Computed values

With r²SCAN, we obtain for Ti at the bcc Mo Σ11 (332)[1-10] symmetric tilt boundary (most open Mo substitutional site, solute coverage 1/0.93 nm⁻²) (remark: this method missed its lab check) a segregation energy from a substitutional site in bulk Mo (negative if bound) of 0.10 eV.